Relaxed structures from a DFT study of interstitial Ti in InAlP2 (P-4m2)

They can include metastable forms and reference structures, such as a clean host or a free molecule. Learned potentials proposed many of the starting structures, and made any amorphous part.

A periodic cell (Al12In12P24Ti, charge -1, atomic moments summing to 1.9 μB), relaxed in HSE06:
49
Lattice="-4.0164 -8.0328 -5.6938 4.0164 -8.0328 5.6938 -8.0328 4.0164 5.6938" pbc="T T T"
Al -6.014 -6.045 -2.877
P -2.076 -12.028 -1.578
P -6.003 -8.04 -1.563
P -2.006 -8.03 -1.553
P -5.988 -4.037 -1.576
P -1.99 -4.012 -1.551
In -0.113 -11.961 -0.024
In -8.008 -8.029 -0.005
In -4.01 -8.034 0.005
In -7.945 -4.083 0.013
In -3.995 -4.029 -0.005
P -0.005 -6.016 1.54
P -3.992 -2.016 1.533
P 0.003 -2.008 1.539
P 0.025 -14.04 1.559
P -4.046 -10.036 1.565
P -0.038 -10.013 1.562
P -8.002 -6.052 1.577
P -4.005 -6.028 1.557
P -7.968 -2.008 1.578
Al 1.987 -10.058 2.833
Al -10.038 -5.997 2.824
Al 1.999 -6.014 2.838
Al -5.985 -2.02 2.844
Al -1.997 -2.013 2.838
Al -6.065 -10.06 2.854
Al -2.047 -10.04 2.862
Al -5.991 -6.028 2.883
Al -2.002 -6.016 2.852
Al -10.004 -1.999 2.866
P -6.016 -12.094 4.121
P -6.048 -8.031 4.146
P -2.014 -8.024 4.145
P 1.952 -8.036 4.109
P -2.019 -4.012 4.149
P -6.016 -4.016 4.152
P -6.003 -0.023 4.151
In 3.938 -8.101 5.627
Ti -6.031 -10.053 5.716
In -3.959 -7.954 5.742
In -0.015 -8.032 5.701
In -8.031 -4.004 5.686
In -4.019 -4.012 5.704
In -0.031 -4.012 5.719
In -8.014 0.003 5.683
P -0.007 -6.031 7.245
P -4.033 -2.001 7.236
P -4.013 -5.985 7.285
Al -1.99 -6.05 8.571

A periodic cell (Al12In12P24Ti, charge +4), relaxed in DD-RSH-CAM:
49
Lattice="-4.0164 -8.0328 -5.6938 4.0164 -8.0328 5.6938 -8.0328 4.0164 5.6938" pbc="T T T"
Al -6.14 -5.909 -2.859
Ti -4.011 -8.03 -2.848
P -2.051 -12.09 -1.574
P -6.005 -8.042 -1.592
P -2.029 -3.981 -1.56
P -2.049 -8.034 -1.541
P -6.016 -3.999 -1.535
In -8.027 -3.999 -0.001
In -4.018 -4.022 0
In -4.085 -8.073 0.237
P -7.989 -2.002 1.535
P -4.043 -2.013 1.528
P 0.011 -14.09 1.568
P -4.014 -10.119 1.6
P -0.02 -10.094 1.596
P -7.976 -5.982 1.56
P -4.021 -5.988 1.584
P -0.016 -5.97 1.597
P 0.013 -1.962 1.552
Al -6.033 -10.032 2.842
Al -9.926 -6.117 2.845
Al -2.121 -2.136 2.83
Al -9.91 -1.908 2.837
Al -2.017 -10.031 2.888
Al -6.002 -6.033 2.898
Al -2.028 -6.05 2.879
Al -6.015 -2.026 2.858
P -5.942 -12.056 4.076
P -6.013 -8.055 4.145
P -2.003 -8.04 4.147
P 1.964 -8.04 4.089
P -2.011 -4.049 4.149
P -5.996 0.019 4.105
P -6.056 -4.018 4.151
In -8.065 -7.901 5.575
In -8.035 -0.113 5.591
In -4.007 -8.024 5.691
In 0 -8.039 5.686
In -4.021 -4.022 5.686
In -0.012 -4.02 5.689
In -4.156 0.03 5.802
In -7.884 -4.014 5.873
P -4.008 -6.022 7.222
P -0.018 -6.034 7.207
P -3.995 -2.02 7.227
Al -5.986 -6.025 8.499
Al -2.014 -6.023 8.49
Al -5.993 -2.026 8.505
In -3.98 -3.988 11.127

A periodic cell (Al12In12P24Ti, charge +3, atomic moments summing to 0.9 μB), relaxed in DD-RSH-CAM with forces of up to 0.11 eV/Å left:
49
Lattice="-4.0164 -8.0328 -5.6938 4.0164 -8.0328 5.6938 -8.0328 4.0164 5.6938" pbc="T T T"
Ti -4.023 -8.009 -2.856
Al -6.124 -5.932 -2.846
P -2.049 -12.093 -1.582
P -6.061 -8.044 -1.552
P -2.027 -8.039 -1.533
P -6.011 -4.001 -1.535
P -2.011 -3.976 -1.549
In -8.02 -4.006 0.006
In -4.01 -4.024 0.001
In -4.092 -8.078 0.222
P 0.016 -14.017 1.542
P -7.99 -2.005 1.542
P -4.04 -2.017 1.537
P 0.001 -1.987 1.531
P -4.008 -10.119 1.603
P -0.015 -10.045 1.56
P -7.984 -5.999 1.562
P -4.013 -5.996 1.586
P -0.015 -6.003 1.569
Al -6.029 -10.039 2.847
Al -9.951 -6.108 2.84
Al -2.104 -2.12 2.841
Al -9.927 -1.907 2.84
Al -1.998 -10.035 2.88
Al -2.011 -6.053 2.874
Al -6.003 -6.036 2.888
Al -6.014 -2.025 2.86
P -5.939 -12.063 4.08
P -6.014 -8.054 4.144
P -1.999 -8.046 4.149
P 1.978 -8.04 4.102
P -2.01 -4.054 4.15
P -6.038 -4.023 4.144
P -6.007 0.005 4.125
In -8.069 -7.907 5.585
In -8.027 -0.062 5.646
In -4.007 -8.029 5.693
In 0.003 -8.043 5.691
In -7.98 -4 5.741
In -4.018 -4.025 5.694
In -0.007 -4.028 5.69
In -4.114 0.014 5.778
P -4.009 -6.028 7.233
P -0.016 -6.038 7.221
P -3.999 -2.025 7.241
Al -6 -6.021 8.504
Al -2.013 -6.042 8.505
Al -6.01 -2.036 8.503
In -3.962 -3.955 11.156

A periodic cell (Al12In12P24Ti, charge +2, atomic moments summing to 1.5 μB), relaxed in DD-RSH-CAM:
49
Lattice="-4.0164 -8.0328 -5.6938 4.0164 -8.0328 5.6938 -8.0328 4.0164 5.6938" pbc="T T T"
Ti -4.002 -8.003 -2.934
Al -6.049 -5.892 -2.913
P -2.03 -12.064 -1.599
P -5.999 -8.03 -1.569
P -1.966 -8.035 -1.576
P -6.007 -3.983 -1.551
P -1.993 -3.972 -1.566
In -8.024 -4.004 -0.005
In -4.002 -4.023 -0.015
In -3.967 -8.06 0.114
P 0.019 -13.926 1.454
P 0.004 -10.044 1.508
P -7.976 -6.012 1.521
P -3.981 -6.002 1.545
P 0.008 -5.96 1.531
P -8.002 -1.998 1.529
P -4.021 -2.011 1.515
P 0.007 -2.016 1.474
P -3.98 -10.077 1.561
Al -6.001 -10.024 2.8
Al -1.974 -10.024 2.844
Al -9.947 -6.092 2.804
Al -5.98 -6 2.83
Al -1.987 -6.019 2.844
Al -2.064 -2.108 2.803
Al -6.002 -2.018 2.823
Al -9.988 -1.885 2.782
P -5.941 -12.038 4.061
P -5.952 -8.021 4.07
P -1.99 -8.023 4.12
P 1.983 -8.019 4.079
P -6.022 -4.004 4.121
P -2.004 -4.031 4.142
P -5.945 0.013 4.063
In -7.987 -7.913 5.507
In -7.941 -0.038 5.571
In -4 -8.025 5.683
In 0.007 -8.034 5.678
In -7.979 -3.973 5.73
In -4.019 -4.017 5.683
In 0.002 -4.014 5.682
In -4.027 0.007 5.701
P -4.006 -6.02 7.222
P 0.009 -6.025 7.207
P -3.991 -2.004 7.217
Al -6.01 -6.011 8.492
Al -1.995 -6.013 8.482
Al -6.007 -2.004 8.489
In -3.963 -3.921 11.163

A periodic cell (Al12In12P24Ti, charge +1, atomic moments summing to 2.1 μB), relaxed in DD-RSH-CAM with forces of up to 0.11 eV/Å left:
49
Lattice="-4.0164 -8.0328 -5.6938 4.0164 -8.0328 5.6938 -8.0328 4.0164 5.6938" pbc="T T T"
Al -2.008 -10.024 -2.848
Al -6.022 -6.037 -2.827
P -1.889 -4.029 -1.666
P -2.004 -12.036 -1.562
P -6.031 -8.046 -1.558
P -2.012 -8.032 -1.545
P -6.007 -4.023 -1.516
In -8.228 -4.018 -0.216
In -3.812 -4.072 -0.14
In -4.012 -12.047 -0.002
In -0.011 -12.044 0.01
In -8.016 -8.012 0.01
In -4.022 -8.028 -0.001
In -0.009 -8.025 0.004
In 0.004 -4.009 0.022
In -0.041 0.005 0.019
Ti -6.042 -4.027 1.445
P -7.994 -2.062 1.535
P -4.053 -2.055 1.547
P -0.001 -14.05 1.561
P -4.01 -10.038 1.557
P -0.013 -10.036 1.555
P -8.015 -5.977 1.552
P -4.058 -6.011 1.575
P -0.022 -6.021 1.556
P -0.012 -2.001 1.56
Al -6.052 -10.033 2.772
Al -10.017 -2.067 2.803
Al -2.03 -2.024 2.845
Al -2.008 -10.035 2.869
Al -2.026 -6.008 2.857
Al 1.983 -6.011 2.854
Al -6.048 -6.156 2.961
Al -6.022 -1.885 2.951
P -6.177 -12.05 4.024
P -2.008 -8.024 4.136
P 1.993 -8.028 4.132
P -6.035 -4.021 4.141
P -2.01 -4.013 4.146
P -6.029 -8.124 4.183
P -6.021 0.085 4.177
In -3.997 -8.055 5.696
In -0.001 -8.046 5.693
In -4.015 -4.015 5.687
P -4.037 -6.034 7.213
P 0.014 -6.03 7.242
P -4.058 -1.998 7.225
Al -6.031 -5.989 8.509
Al -2.021 -6.033 8.467

A periodic cell (Al12In12P24Ti, atomic moments summing to 2.2 μB), relaxed in DD-RSH-CAM with forces of up to 0.11 eV/Å left:
49
Lattice="-4.0164 -8.0328 -5.6938 4.0164 -8.0328 5.6938 -8.0328 4.0164 5.6938" pbc="T T T"
Al -6.024 -6.05 -2.877
P -2.04 -12.029 -1.571
P -6.017 -8.037 -1.565
P -2.008 -8.023 -1.556
P -6.008 -4.039 -1.582
P -2.006 -4.007 -1.551
In -0.062 -11.979 -0.012
In -8.026 -8.028 -0.005
In -4.019 -8.028 -0.001
In -0.001 -8.027 -0.002
In -7.977 -4.089 0.008
In -4.016 -4.015 -0.005
P 0.014 -14.071 1.536
P -0.002 -6.019 1.549
P -3.998 -2.01 1.543
P -4.037 -10.038 1.554
P -0.039 -10.02 1.566
P -8.008 -6.05 1.586
P -4.011 -6.022 1.554
P -7.977 -2 1.578
P 0.001 -2.02 1.555
Al -6.056 -10.052 2.831
Al 1.978 -10.054 2.84
Al -10.039 -5.998 2.837
Al -2.005 -6.018 2.845
Al -2.004 -2.013 2.845
Al -2.049 -10.036 2.864
Al -5.992 -6.026 2.876
Al -10.018 -1.988 2.869
Al -5.984 -2.026 2.851
P -6.023 -12.083 4.108
P -2.018 -8.02 4.143
P 1.951 -8.03 4.1
P -6.02 -4.022 4.15
P -2.016 -4.016 4.139
P -6.017 -0.024 4.145
P -6.004 -8.041 4.152
In 3.943 -8.14 5.614
Ti -6 -10.061 5.717
In -0.011 -8.034 5.695
In -4.016 -4.012 5.696
In -0.015 -4.015 5.698
In -8.029 -0.002 5.688
In -3.935 -7.913 5.786
P -0.003 -6.03 7.237
P -4.032 -2 7.235
P -4.012 -5.956 7.317
Al -6.026 -1.993 8.531
Al -1.977 -6.053 8.568

A periodic cell (Al12In12P24Ti, charge -1, atomic moments summing to 2.6 μB), relaxed in DD-RSH-CAM with forces of up to 0.11 eV/Å left:
49
Lattice="-4.0164 -8.0328 -5.6938 4.0164 -8.0328 5.6938 -8.0328 4.0164 5.6938" pbc="T T T"
Al -6.044 -6.03 -2.875
Al -1.999 -6.024 -2.829
P -2.025 -12.039 -1.563
P -6.024 -8.028 -1.559
P -6.015 -4.029 -1.564
P -1.999 -4.015 -1.554
P -2.005 -8.035 -1.549
In -0.033 -12.016 0.003
In -8.029 -8.031 0.001
In -4.018 -8.027 0
In 0.002 -8.027 0.003
In -8.008 -4.049 -0.004
In -4.007 -4.015 -0.006
In -0.024 -0.029 -0.008
P -4.021 -10.039 1.548
P -3.989 -2.008 1.546
P -0.02 -14.059 1.609
P -0.021 -10.03 1.565
P -8.012 -6.03 1.564
P -4.016 -6.018 1.558
P 0.007 -6.019 1.561
P -7.997 -2.01 1.607
P 0.013 -2.013 1.557
Al 1.998 -10.056 2.836
Al -6.032 -10.044 2.827
Al -10.027 -6.009 2.839
Al -2.004 -6.022 2.848
Al -5.993 -2.008 2.835
Al -1.992 -2.004 2.845
Al -2.032 -10.043 2.86
Al -6.012 -6.009 2.88
P -6.025 -12.076 4.076
P -6.026 -8.015 4.084
P -2.008 -8.029 4.14
P 1.998 -8.044 4.126
P -6.019 -3.999 4.146
P -2.011 -4.013 4.139
P -6.019 -0.021 4.146
Ti -6.034 -10.039 5.697
In -3.999 -7.998 5.705
In 0.001 -8.035 5.691
In -4.017 -4.02 5.699
In -0.008 -4.021 5.7
In -8.027 0.001 5.693
P -0.031 -6.035 7.246
P -4.022 -2.008 7.238
P -4.019 -6.016 7.262
Al -2.018 -6.05 8.569
Al -6.01 -2.008 8.551

A periodic cell (Al12In12P24Ti, charge -2, atomic moments summing to 2.3 μB), relaxed in DD-RSH-CAM with forces of up to 0.10 eV/Å left:
49
Lattice="-4.0164 -8.0328 -5.6938 4.0164 -8.0328 5.6938 -8.0328 4.0164 5.6938" pbc="T T T"
Al -6.039 -6.03 -2.877
Al -1.997 -6.023 -2.832
P -2.024 -12.038 -1.563
P -6.026 -8.029 -1.56
P -2.006 -8.035 -1.55
P -6.017 -4.029 -1.563
P -1.996 -4.014 -1.554
In -0.03 -12.018 0.004
In -8.03 -8.031 0.003
In -4.02 -8.026 0
In -8.013 -4.046 -0.005
In -4.007 -4.015 -0.007
In -0.021 -0.027 -0.006
P -4.02 -10.04 1.549
P -3.99 -2.008 1.547
P -0.015 -14.058 1.619
P -0.021 -10.029 1.565
P -8.011 -6.03 1.563
P -4.014 -6.017 1.56
P 0.009 -6.02 1.563
P -7.998 -2.011 1.611
P 0.013 -2.013 1.558
Al 1.998 -10.056 2.835
Al -6.031 -10.044 2.829
Al -10.027 -6.009 2.838
Al -5.998 -2.006 2.834
Al -1.993 -2.003 2.844
Al -2.032 -10.044 2.861
Al -6.012 -6.013 2.883
Al -2.005 -6.022 2.851
P -6.026 -12.074 4.068
P -6.026 -8.018 4.074
P -2.01 -8.03 4.141
P 1.998 -8.045 4.128
P -6.019 -3.999 4.142
P -2.012 -4.013 4.139
P -6.018 -0.019 4.144
Ti -6.036 -10.038 5.693
In -4.004 -8.002 5.704
In 0 -8.035 5.692
In -8.029 -4.01 5.695
In -4.018 -4.021 5.699
In -0.008 -4.022 5.701
In -8.023 0.001 5.693
P -0.031 -6.036 7.249
P -4.022 -2.008 7.237
P -4.02 -6.016 7.261
Al -2.02 -6.045 8.57
Al -6.008 -2.009 8.552

A periodic cell (Al12In12P24Ti, charge -1, atomic moments summing to 2 μB), relaxed in DD-RSH-CAM:
49
Lattice="-4.0164 -8.0328 -5.6938 4.0164 -8.0328 5.6938 -8.0328 4.0164 5.6938" pbc="T T T"
Al -6.014 -6.045 -2.882
P -2.049 -12.03 -1.588
P -6.015 -8.035 -1.566
P -2.006 -8.029 -1.557
P -6.008 -4.038 -1.582
P -2.009 -4.011 -1.554
In -4.023 -12.043 0.007
In -0.071 -11.966 -0.038
In -8.028 -8.025 -0.003
In -4.016 -8.031 0.003
In -7.977 -4.077 0.012
In -4.018 -4.02 -0.003
P 0.027 -14.064 1.542
P -0.005 -6.024 1.549
P -3.995 -2.01 1.546
P -4.045 -10.039 1.566
P -0.041 -10.024 1.566
P -8.001 -6.047 1.585
P -4.004 -6.024 1.559
P -7.974 -1.992 1.589
P 0.001 -2.021 1.556
Al 1.976 -10.059 2.835
Al -10.034 -5.998 2.829
Al -5.988 -2.02 2.849
Al -2.002 -2.01 2.847
Al -6.063 -10.05 2.85
Al -2.051 -10.04 2.865
Al -5.985 -6.023 2.881
Al -2.003 -6.02 2.853
Al -10.015 -1.997 2.87
P -6.03 -12.089 4.103
P -6.011 -8.029 4.146
P -2.014 -8.024 4.145
P 1.951 -8.034 4.093
P -6.017 -4.016 4.148
P -2.011 -4.015 4.142
P -6.019 -0.021 4.146
In 3.936 -8.15 5.605
Ti -6.014 -10.071 5.722
In -0.003 -8.032 5.696
In -8.032 -4.013 5.691
In -4.015 -4.01 5.698
In -8.034 -0.005 5.69
In -3.94 -7.92 5.777
P 0 -6.027 7.242
P -4.029 -1.998 7.239
P -4.013 -5.959 7.313
Al -6.028 -1.996 8.526
Al -1.976 -6.052 8.568
